Compound, Symmetry, Method, DOS near EF (about ±0.4 eV) [states/eV per atom], Electron spin polarization in an energy window around EF [%], max. atomic spin moment ms [Bohr magnetons], Excess enthalpy over a mechanical mixture of P-62m Ru6Ge2Si and P-62m Co6Ge2Si [meV atom⁻¹]
Co5 Ge2 Ru1 Si1, Amm2, r²SCAN+rVV10, 0.739, -62.34, 1.576, -15.88